Computed values

Calculations on Al3BN2Sb2 (space group Cm, No. 8) with PBEsol yield a lowest optical phonon at the zone centre (negative if imaginary) of 68.75 cm⁻¹.
With r²SCAN, we obtain for Mg3ZrSc2Pd6 intermetallic (space group Immm, No. 71) a lowest optical phonon at the zone centre (negative if imaginary) of 61.03 cm⁻¹.
With WC, we obtain for wurtzite boron monophosphide (+1.5% (11-20) biaxial strain) a lowest optical phonon at the zone centre (negative if imaginary) of 208.2 cm⁻¹.
With PBEsol, we obtain for NbRu5Al4 intermetallic (space group P4/mmm, No. 123) a lowest optical phonon at the zone centre (negative if imaginary) of 75.91 cm⁻¹, a resistivity from phonons at 300 K (in the basal plane) of 10.36 μΩ cm, a resistivity from phonons at 300 K (along c) of 27.51 μΩ cm, an electron-phonon coupling constant λ of 0.380 and an electrons' mean free path at 300 K of 9.687 nm.
Calculations on tin lead silicide (Sn2PbSi5) (space group P-42m, No. 111) (in the unit cell of Sn2GeSi5) with HISS yield a lowest optical phonon at the zone centre (negative if imaginary) of 56.57 cm⁻¹.
With PBEsol, we obtain for Mg2CoZn2Hg intermetallic (space group C2/m, No. 12) (in the unit cell of Mg2CoZn2Cu) a lowest optical phonon at the zone centre (negative if imaginary) of 30.54 cm⁻¹.
Calculations on Ti2Nb3CN4 (space group P-6m2, No. 187) with PET-OMat-S (machine-learned potential) yield a lowest optical phonon at the zone centre (negative if imaginary) of 92.31 cm⁻¹.
With PBEsol, we obtain for BaRh2AsP (space group I4mm, No. 107) a lowest optical phonon at the zone centre (negative if imaginary) of 83.80 cm⁻¹, a resistivity from phonons at 300 K (in the basal plane) of 35.12 μΩ cm, a resistivity from phonons at 300 K (along c) of 37.11 μΩ cm, an electron-phonon coupling constant λ of 0.482 and an electrons' mean free path at 300 K of 4.465 nm.